DFT results

[DFT-r2SCAN] triclinic K₂Cr₂B₂O₇ (P1, no. 1): magnetic moment per atom = 0.5 μB/atom
[DFT-r2SCAN] tetragonal MnPt₃Ni₄ (P4/mmm, no. 123) (remark: not the ground state; doubtful): ΔE_f = -0.2 eV per atom